Computed values

Within ωB97M-V/SMD//B3LYP-D4 with 12 explicit outer waters, the neutral complex [Te(HO2)(OH)3(H2O)] in water (square pyramidal, singlet, ligand bound by 1 O, protonated at O; ligand, in any protonation state: peroxide) is found to have a total intrinsic atomic orbital charge on the outer waters of 0.10 e.